First-principles data

r²SCAN+rVV10 predicts that tetragonal AlTlLi₂S₄ (space group I-42m) has a ρ_calc of 3.66 g cm⁻³, a ΔE vs. competing phases of 2 meV/atom and an E_coh of 3.81 eV/atom.
r2SCAN gives rhombohedral InSbSe₂ (space group R3m) a ρ_calc of 5.63 g cm⁻³ and an E_coh of 2.80 eV/atom.
r²SCAN+rVV10 predicts that Tl5Te3 (space group I4/mcm) has a ρ_calc of 9.14 g cm⁻³, a ΔE vs. competing phases of -11 meV/atom, an E_coh of 2.73 eV/atom and a DOS at EF of 0.30 per eV per atom. When it is measured, the density is 9.29 g/cm³ (Cr5B3 type, X-ray density, X-ray diffraction).
PBEsol predicts that tetragonal In₄Sr (space group I4/m) has a ρ_calc of 6.62 g cm⁻³ and a DOS at EF of 0.39 per eV per atom.
r²SCAN+rVV10 gives TeSeO4 (space group Ima2) a ρ_calc of 4.94 g cm⁻³, a ΔE vs. competing phases of -5 meV/atom and an E_coh of 3.72 eV/atom. Experiment gives TeSeO4 (Cc) a density of 4.927 g/cm³ (X-ray diffraction).
optB86b-vdW predicts that trigonal HfPdS₄ (space group P-3m1) has a ρ_calc of 5.62 g cm⁻³ and a ΔE vs. competing phases of 60 meV/atom.
r2SCAN gives CoP3 (space group Im-3) a ρ_calc of 4.44 g cm⁻³, a ΔE vs. competing phases of -122 meV/atom and an E_coh of 4.23 eV/atom. In experiments on CoP3 (Im-3), the density is 4.41 g/cm³ (skutterudite, 298 K, X-ray density).
r2SCAN gives tetragonal GaRa₂PN₄ (space group I-4) a ρ_calc of 8.06 g cm⁻³, a ΔE vs. competing phases of 66 meV/atom and an E_coh of 4.31 eV/atom.
r2SCAN gives cubic PtRuZr₂ (space group Fm-3m) a ρ_calc of 11.03 g cm⁻³, a ΔE vs. competing phases of 193 meV/atom, an E_coh of 6.61 eV/atom and a DOS at EF of 0.91 per eV per atom.
r²SCAN+rVV10 predicts that monoclinic ReWTe₂ (space group Cm) has a ρ_calc of 9.87 g cm⁻³, a ΔE vs. competing phases of 59 meV/atom, an E_coh of 5.42 eV/atom and a DOS at EF of 0.19 per eV per atom.
r²SCAN+rVV10 predicts that CsCN (space group R3m) has a ρ_calc of 3.62 g cm⁻³, a ΔE vs. competing phases of 100 meV/atom and an E_coh of 4.85 eV/atom. When CsCN (Pm-3m) is measured, the density is 3.34 g/cm³.
r²SCAN+rVV10 predicts that AgO (space group Fm-3m) has a ρ_calc of 8.49 g cm⁻³, an E_coh of 3.10 eV/atom and a DOS at EF of 0.645 per eV per atom. Experiment gives AgO (P21/c) a density of 7.4 g/cm³ (pycnometer).
r2SCAN gives ScAg2 (space group I4/mmm) a ρ_calc of 7.78 g cm⁻³, a ΔE vs. competing phases of -55 meV/atom, an E_coh of 3.55 eV/atom and a DOS at EF of 0.37 per eV per atom.
r2SCAN predicts that orthorhombic Zn₃Pt₄PdMg₂ (space group Pmmm) has a ρ_calc of 12.87 g cm⁻³, a ΔE vs. competing phases of 4 meV/atom, an E_coh of 4.21 eV/atom and a DOS at EF of 0.19 per eV per atom.
r²SCAN+rVV10 gives 1T-TaS2 (space group P-3m1) a ρ_calc of 6.97 g cm⁻³, an E_coh of 6.02 eV/atom and a DOS at EF of 0.489 per eV per atom. Experimentally, TaS2 (P-3m1) has a density of 7.16 g/cm³ (1s, x-ray). Experimentally, TaS2 (phase not stated) has a cohesive energy of 5.87 eV per atom.
PBE gives SrRh2B2 (space group I4/mmm) a ρ_calc of 6.45 g cm⁻³, a ΔE vs. competing phases of 28 meV/atom, an E_coh of 5.64 eV/atom and a DOS at EF of 0.16 per eV per atom.
r2SCAN gives trigonal UGa₂O₆ (space group P-31m) a ρ_calc of 7.83 g cm⁻³, a ΔE vs. competing phases of 35 meV/atom and an E_coh of 5.69 eV/atom.
r²SCAN+rVV10 predicts that Na2B2O5 (space group C2) has a ρ_calc of 2.99 g cm⁻³ and an E_coh of 5.33 eV/atom.
r2SCAN predicts that orthorhombic Al₂SrGeO₆ (space group Cmcm) has a ρ_calc of 4.21 g cm⁻³ and an E_coh of 5.87 eV/atom.
r2SCAN gives orthorhombic Cd₂Pd (space group Pnma) a ρ_calc of 10.09 g cm⁻³, a ΔE vs. competing phases of 5 meV/atom, an E_coh of 2.41 eV/atom and a DOS at EF of 0.26 per eV per atom.
r²SCAN+rVV10 predicts that orthorhombic TlGeI₂Cl (space group Cmc2₁) has a ρ_calc of 5.57 g cm⁻³, a ΔE vs. competing phases of 16 meV/atom and an E_coh of 2.80 eV/atom.
r2SCAN predicts that monoclinic Cd₃AsSeCl (space group Cm) has a ρ_calc of 4.99 g cm⁻³, a ΔE vs. competing phases of 41 meV/atom and an E_coh of 2.29 eV/atom.
r2SCAN gives monoclinic Nb₂LiO₅ (space group Cc) a ρ_calc of 4.96 g cm⁻³, an E_coh of 6.30 eV/atom and a DOS at EF of 0.037 per eV per atom.
r²SCAN+rVV10 predicts that tetragonal FeAgSe₂ (space group P-4m2) has a ρ_calc of 5.65 g cm⁻³ and an E_coh of 3.63 eV/atom.